Simulation summary

vacuum-separated HfO2 (-111) slab containing 6 cation layers and constructed from the monoclinic structure (space group P21/c), clean surfaces, 2 Al substituting for Hf and 1 O vacancy per 44 Å² cell, dopants in the surface cation layer by r²SCAN+rVV10 (remark: not checked against measurements) -> E_sol (α-Al2O3 and m-HfO2 references) 0.862 eV per Al, change in E_vac(dopant side) − E_vac(far side) due to doping 0.17 eV
Σ19 (116)[1-10] symmetric tilt grain boundary in fcc Cu by r2SCAN (remark: not checked against measurements; a lower structure may exist; the work of separation may be too high; may not be converged; the cut leaves faces that lie above the crystal's plain ones; may depend on the cell's size) -> W_sep 3.09 J m-2
Rh_6 on TiN(111) whose next N layer is fully replaced by O, lowest-energy structure found, unreacted with the surface by r²SCAN+rVV10 (remark: this method missed its lab check; rests on an intact structure that is metastable against reacting with the surface; an idealized termination) -> per-atom dissociation energy of the supported cluster into isolated adatoms 1.19 eV, energy required to detach a single atom from the cluster onto the bare surface as an isolated adatom 1.88 eV, formation energy per atom with respect to bulk metal 2.27 eV, average energy per atom needed to remove all atoms of the cluster from the surface to vacuum as free atoms 3.52 eV, fragmentation energy into adsorbed clusters of 4 and 2 atoms 3.48 eV, fragmentation energy into adsorbed clusters of 3 and 3 atoms 3.83 eV
dissociation of adsorbed SiBr3CH3 into adsorbed SiBr3 and CH3 on Si-terminated C49 TiSi2(021) (lattice parameters a < c < b) by r²SCAN+rVV10//rev-vdW-DF2 (remark: not checked against measurements) -> ΔE_r (each adsorbed species calculated separately) -0.91 eV
underdense amorphous InGaZnO4 of density 4.75 g/cm³, In atom (bonded to 5 O; 3.78 Å from the defect) at an O vacancy holding one H (charge +1; as H on metal; the missing O was bonded to 2 In and 1 Ga; nearest metals Ga at 1.8 Å, In at 2.3 Å, In at 2.4 Å, Ga at 3.3 Å and Zn at 3.4 Å) by r2SCAN (remark: such values missed their lab check, which had only other elements; a learned potential made the glass) -> ¹¹⁵In nuclear quadrupole coupling constant (C_Q) 291 MHz, electric field gradient asymmetry parameter 0.51
surface reaction AlCl3* + NiCl2* ⟶ AlCl4* + NiCl* on the Al/Ni-terminated NiAl(110) slab by rev-vdW-DF2 (remark: this method puts whole depositions too far uphill) -> ΔE_r (each adsorbed species calculated separately) 0.55 eV
clean Ru(0001) surface, (1-ethyl-1,4-cyclohexadiene)(ethylbenzene)ruthenium adsorbed on a full inhibitor layer of 3-hexyne (bound by hexyne → C6H9* + ½ H2; 3.2 per nm²), 1.57 nm² supercell by transition-state theory on r²SCAN+rVV10 (remark: not checked against measurements; with estimated vibrations) -> Arrhenius activation energy for molecular desorption (250 °C) 0.68 eV, log10 of the prefactor of molecular desorption in s⁻¹ at 250 °C 19.1, lg(k_des/s⁻¹), molecular desorption, T = 150 °C 10.9, lg(k_des/s⁻¹), molecular desorption, T = 250 °C 12.5
H3PO4-induced splitting of SiF3-OSi(OH)3 (SiO2 model cluster) at its Si–O bond under aqueous conditions, 3 added explicit waters, c(etchant) = 1 mol/L, along the associative path by ωB97M-V/C-PCM//B3LYP-D4 (remark: this method missed its lab check; the change with temperature is unreliable) -> base-10 logarithm of the per-bond Eyring rate in s⁻¹ at 80 °C and an etchant concentration of 1 mol L⁻¹ 3.6, base-10 logarithm of the per-bond Eyring rate in s⁻¹ at 160 °C and an etchant concentration of 1 mol L⁻¹ 3.1
amorphous In-Ga-Zn-O (In:Ga:Zn = 2:1:3), O atom (bonded to 1 In and 3 Zn at 1.90 to 2.20 Å), pristine structure from quench run 2 by LAK on r²SCAN geometries (remark: such values missed their lab check; a learned potential made the glass) -> ¹⁷O quadrupolar coupling constant C_Q -2.56 MHz
2H-MoS2 (space group P63/mmc), Au on Mo's site by r²SCAN+rVV10 -> Q_Bader(Au), q = +1 0.29 e, Q_Bader(Au), q = 0 0.31 e, Q_Bader(Au), q = -2 0.30 e
gaseous Si2HCl5, name: pentachlorodisilane by B2GP-PLYP-D3(BJ)//ωB97X-D3(BJ) (remark: not checked against measurements) -> VDE (anion) 2.46 eV
alpha-MoTe2, C substituting for Te by r²SCAN+rVV10 -> Q_Bader(C), q = 0 -1.05 e, Q_Bader(C), q = -1 -1.08 e
Ta((CH3)3CN)(N(CH3)2)3 adsorbed on Al-terminated Al3Ta(110) by r²SCAN+rVV10//rev-vdW-DF2 (remark: the same calculation in rev-vdW-DF2 missed its lab check on binding energies) -> harmonic-oscillator adsorption free energy at 10 Pa, 200 °C -0.88 eV, harmonic-oscillator adsorption free energy at 10 Pa, 300 °C -0.49 eV, harmonic-oscillator adsorption free energy at 10 Pa, 400 °C -0.11 eV
gas-phase reaction HfMe3 → HfMe2 + Me by PBE0-D3(BJ) -> Hf-L bond length in the reactant (L = leaving ligand, bound through C) 2.186 angstrom, overall Wiberg-Mayer bond order between the leaving ligand and the rest of the complex 0.90, inverse compliance constant of the breaking bond 192 N/m, q_Bader(LG), reactant (LG = leaving group) -0.59 e, unrelaxed electronic dissociation energy 361 kJ/mol
VN (space group No. 187), vacancy-mediated Cu diffusion, replacing nitrogen, with a nitrogen-site vacancy as its partner by RPBE on r²SCAN geometries (remark: not checked against measurements) -> E_b(solute–vacancy), with E_b > 0 for attraction 0.46 eV
clean Co(0001) surface, reaction MoO2Br2 → MoO2Br* + Br*, 0.84 nm² supercell by r²SCAN+rVV10 -> transition-state Bader charge of the reacting Co atom 0.13 e, transition-state Bader charge of the reacting Mo atom 1.65 e, transition-state Bader charge of the reacting Br atom -0.51 e